Compound	Space group	Method	Formation energy [eV/atom]
cubic PS$_3$Sc$_4$	#221	r2SCAN	-2.0